Calculated properties

crystal  space group  system  functional  result
PdNi₆Co₂In₃  P3m1, No. 156  -  DFT (PBEsol)  average DOS within approximately ±0.4 eV of the Fermi level 1.241 states/eV per atom; spin polarization around the Fermi energy -32.15 %; largest on-site spin moment 1.294 μB
VRu7  Fm-3m  on the lattice of VNi7  r2SCAN meta-GGA  mean distance to the closest neighbouring atom 2.475 Å; mean bond length between the Ru site and its 12 nearest neighbours 2.475 Å